Calculations on an O vacancy near the interface of SiO2 on Si3N4 (model 2) (4.2 Å into the amorphous SiO2 from interface 1, at a site bonded to 2 Si) with HISS (remark: one site in one model; shallow levels aren't counted) yield a stable charge across the gap of amorphous Si3N4 of 0.00 e.